Computed values

Compound & Symmetry & Case & Theory & Result \\
\hline
Zr$_{4}$PtIn$_{2}$Ga & #99 & - & DFT (PBEsol) & N(E) within ~0.4 eV of E$_{F}$ 0.718 states/eV per atom; energy relative to the ordered I4/mmm structure -15.11 meV/atom \\
Mo2VReS8 & Imm2, orthorhombic & (010)-plane biaxial strain: -2.4% & r2SCAN+D3(BJ) & unit-cell edge length a 3.065 Å; b-axis lattice constant 24.80 Å; c lattice constant 5.319 Å; calculated density 5.631 g/cm³; ⟨d$_{NN}$⟩ 2.354 Å; smallest first-neighbour distance of rhenium 2.353 Å \\